Compound  Symmetry  System  Functional  Remark  Result
Al₃B₂As₅  Cm  V(B)⁰ defect, 30-atom simulation cell  HSE06  -  theoretical largest Eg near the Fermi energy 0.890 eV; theoretical occupied-unoccupied gap 0.000 eV
Al₇P₅As₂  Cm  Sn(Al) defect (site 6 of 7), 1-in-21 replacement  HSE06  doubtful: it includes the strain energy of another functional's geometry  substitutional energy 2.5 eV
Sr₂P  Fd3̄m  (001) surface plane, 12.5-Å-thick slab  optB88-vdW  -  work function Φ 1.5 eV
MgCu9In2  C2/m  neutral In-on-Cu antisite (site 3 of 3), 36-atom cell  GGA-PBEsol  doubtful: it relaxed to a cell whose proportions differ from the given one's by over 8%  DOS within ~0.4 eV of EF 0.365 states/eV per atom